First-principles data

a 3-atom Mo cluster on the bare α-Al2O3(0001) surface (lowest-energy flat-lying configuration) was studied in r2SCAN+rVV10 (remark: the flat form isn't level), where its shortest Mo-Mo distance in the cluster equals 2.20 Å, its closest contact with a surface O atom equals 2.19 Å, its net Bader charge of the cluster equals 0.54 e, its μ_spin(cluster), Hirshfeld equals 0.1 μB and its energy to detach the cluster from the support with its shape held frozen (positive if bound) equals 5.24 eV.
2-atom Mo cluster on the clean buckled-dimer Si(100)-p(2×2) surface (lowest-energy flat-lying configuration) was studied in r2SCAN+rVV10 (remark: may include a change of the surface itself), where its shortest Mo-Mo distance in the cluster equals 2.21 Å, its closest contact with a surface Si atom equals 2.56 Å, its net Bader charge of the cluster equals 0.96 e, its μ_spin(cluster), Hirshfeld equals 0.0 μB and its energy to detach the cluster from the support with its shape held frozen (positive if bound) equals 6.80 eV.
a 5-atom Mo cluster on the bare GaN(10-10) surface (energetically preferred 3D or upright adsorption geometry) was studied in r2SCAN+rVV10, where its shortest Mo-Mo distance in the cluster equals 2.11 Å, its closest contact with a surface N atom equals 2.14 Å, its net Bader charge of the cluster equals 1.54 e, its μ_spin(cluster), Hirshfeld equals 0.8 μB and its energy to detach the cluster from the support with its shape held frozen (positive if bound) equals 9.23 eV.
Within r2SCAN+rVV10, a 4-atom Mo cluster on bare Si0.5Ge0.5(100), with buckled dimers (p(2×2)) (energetically preferred 3D or upright adsorption geometry) (remark: an atom lies within the surface; the heaped form may be barely stable, or a saddle) is found to have a shortest Mo-Mo distance in the cluster of 2.32 Å, a closest contact with a surface Si atom of 2.46 Å, a net Bader charge of the cluster of 1.16 e, a μ_spin(cluster), Hirshfeld of 0.4 μB and an energy to detach the cluster from the support with its shape held frozen (positive if bound) of 10.61 eV.
a 3-atom Mo cluster on β-Si3N4(0001) with 6.0 Si-H and 6.0 NH per nm² (lowest energy found, reactions with the surface allowed) was studied in r2SCAN+rVV10 (remark: it reacts with the surface, and a lower structure may well be missing), where its shortest Mo-Mo distance in the cluster equals 2.36 Å, its closest contact with a surface H atom equals 1.84 Å, its net Bader charge of the cluster equals 2.21 e, its μ_spin(cluster), Hirshfeld equals 1.8 μB and its energy to detach the cluster from the support with its shape held frozen (positive if bound) equals 6.21 eV.
Mo6 cluster on Cu(111) (lowest-energy flat-lying configuration) was studied in r2SCAN+rVV10, where its shortest Mo-Mo distance in the cluster equals 2.14 Å, its closest contact with a surface Cu atom equals 2.57 Å, its net Bader charge of the cluster equals 1.11 e, its μ_spin(cluster), Hirshfeld equals 0.0 μB and its energy to detach the cluster from the support with its shape held frozen (positive if bound) equals 11.74 eV.
a 6-atom Mo cluster on θ-TaN(0001), with a full layer of NH in the places of the next N (lowest heaped or upright form) was studied in DFT (PBEsol) (remark: an idealized termination), where its shortest Mo-Mo distance in the cluster equals 2.28 Å, its closest contact with a surface N atom equals 2.03 Å, its net Bader charge of the cluster equals 1.96 e, its μ_spin(cluster), Hirshfeld equals 0.0 μB and its energy to detach the cluster from the support with its shape held frozen (positive if bound) equals 6.58 eV.
Within r2SCAN+rVV10, a 6-atom Mo cluster on the bare AlN(10-10) surface (energetically preferred 3D or upright adsorption geometry) is found to have a shortest Mo-Mo distance in the cluster of 2.20 Å, a closest contact with a surface N atom of 2.03 Å, a net Bader charge of the cluster of 0.66 e, a μ_spin(cluster), Hirshfeld of 0.0 μB and an energy to detach the cluster from the support with its shape held frozen (positive if bound) of 9.96 eV.
a 5-atom Mo cluster on monolayer h-BN (lowest flat-lying form) was studied in r2SCAN+rVV10, where its shortest Mo-Mo distance in the cluster equals 2.10 Å, its closest contact with a surface N atom equals 2.16 Å, its net Bader charge of the cluster equals 1.05 e, its μ_spin(cluster), Hirshfeld equals 0.1 μB and its energy to detach the cluster from the support with its shape held frozen (positive if bound) equals 2.64 eV.
Within r2SCAN+rVV10, Mo6 adsorbed on single-layer 1T-SnS2 (energetically preferred 3D or upright adsorption geometry) is found to have a shortest Mo-Mo distance in the cluster of 2.41 Å, a closest contact with a surface S atom of 2.29 Å, a net Bader charge of the cluster of 3.25 e, a μ_spin(cluster), Hirshfeld of 2.1 μB and an energy to detach the cluster from the support with its shape held frozen (positive if bound) of 10.80 eV.
a 6-atom Mo cluster on bare ZrN(100) (lowest heaped or upright form) was studied in r2SCAN+rVV10 (remark: the program warned about an electronic state), where its shortest Mo-Mo distance in the cluster equals 2.19 Å, its closest contact with a surface N atom equals 2.08 Å, its net Bader charge of the cluster equals -0.43 e, its μ_spin(cluster), Hirshfeld equals 0.1 μB and its energy to detach the cluster from the support with its shape held frozen (positive if bound) equals 12.37 eV.
Within r2SCAN+rVV10, Mo5 cluster on Ir(111) (energetically preferred 3D or upright adsorption geometry) is found to have a shortest Mo-Mo distance in the cluster of 2.32 Å, a closest contact with a surface Ir atom of 2.48 Å, a net Bader charge of the cluster of 2.24 e, a μ_spin(cluster), Hirshfeld of 0.0 μB and an energy to detach the cluster from the support with its shape held frozen (positive if bound) of 15.35 eV.